Simulation summary

- W3MoS8 (space group Cm), sheet, 2 layers: LDA (remark: doubtful) valence band maximum below the vacuum level 5.47 eV
- Sc2InN3 (space group Immm), C substituting for N (site 1 of 2), under +2.4% of biaxial strain in the (001) plane ({110} on the underlying cubic axes), 1 in 15: MACE-MPA-0 (machine-learned potential) ΔE$_{sub}$ 2.81 eV
- CdMn$_{3}$Te$_{4}$ (cadmium manganese telluride) (space group P-3m1, no. 164): PET-OMat-S (machine-learned potential) (remark: not the ground state) elastic constant C$_{44}$ 9.11 GPa
- α-quartz silica (space group P3$_{2}$21, no. 154): SCAN computed band gap 6.45 eV [lab value: band gap = 8.9 eV (hexagonal, direct)]
- W$_{2}$MoSi$_{6}$ (tungsten molybdenum silicide) (space group C222, no. 21): r²SCAN+rVV10 (remark: doubtful: it includes the strain energy of another functional's geometry) ΔH$_{f}$ -0.33 eV atom⁻¹
- (11-20)-oriented ZnSnCTe surface (space group R3m, no. 160), 3.8-Å-thick slab: PBEsol mean nearest-neighbour distance 2.171 Å, separation of the film's two opposite outermost atomic planes 2.355 Å, shortest nearest-neighbor distance 1.920 Å
- Cd3Zn2S2Se3 (space group Cm): PBE computed band gap 0.83 eV
- Sn₄SeSO₆ (space group R3m): r2SCAN (remark: doubtful) hole conductivity effective mass (directional harmonic mean) 1.593 m0
- SbBiSeTe$_{2}$ (space group R3m, no. 160): HSE06@PBE (remark: doubtful: the gap is so narrow that the bands may be crossed or inverted) computed band gap 0.04 eV
- Ga$_{7}$AlN$_{2}$P$_{6}$ (space group R3m, no. 160), Zn atom occupying a Ga lattice site (ZnGa) (site 2 of 7), 4.76% Zn-doped: r2SCAN (remark: doubtful) total spin moment per cell 0.133 μB, maximum site-projected spin moment 0.019 μB
- Y$_{3}$LuO$_{3}$S$_{3}$ (space group Pm, no. 6): RPBE (remark: doubtful: it includes the strain energy of another functional's geometry) mixing energy relative to Y$_{4}$O$_{3}$S$_{3}$ and Lu$_{4}$O$_{3}$S$_{3}$ in the Pm structure 4.605 meV atom⁻¹
- Sc4InN5 (space group I4/mmm): PBE (remark: doubtful: the gap is so narrow that the bands may be inverted) electron effective mass 0.25 m0
- (111)-oriented intermetallic Pd$_{3}$In surface (space group Pm-3m, no. 221), 6.8-Å-thick slab: LDA computed band gap 0.00 eV
- Ti2S3Se (space group P3m1), neutral S vacancy (site 1 of 3), 24-atom cell, from the pure elements: r²SCAN+D3(BJ) energy of formation 3.19 eV
- Ca$_{2}$AsCl (space group P3m1, no. 156), neutral vacant Cl site (VCl), +1.5% biaxial strain in the (0001) plane of the ordered structure, 36-atom supercell: PBEsol maximum site-projected spin moment 0.019 μB
- InScGa2O6 (space group R3): r2SCAN cell parameter a 5.183 Å, cell length c 14.04 Å